First-principles data

| Compound | System | Functional | Remark | Core-level Ga 2p binding-energy shift (relative to its element's mean in the defect-free film) [eV] |
|---|---|---|---|---|
| glassy InGaZnO₄ | Ga atom (with a share of the trapped electrons; neighbours O at 1.88, 1.91 and 1.93 Å; nearest metal Ga at 2.70 Å; 3.1 Å from the defect) at interstitial H (charge -1; as a hydroxyl; nearest metals Zn at 2.6 Å, Zn at 2.7 Å, In at 2.7 Å, Ga at 3.1 Å and Ga at 3.3 Å) | r2SCAN ΔSCF | not checked against measurements; a learned potential made the glass; metals trap two of the electrons, and in HSE06 such forms are almost never as stable as charge +1; includes a lasting rearrangement of the glass; without the cell's charged background, about 0.2 eV higher per unit of positive charge | -0.73 |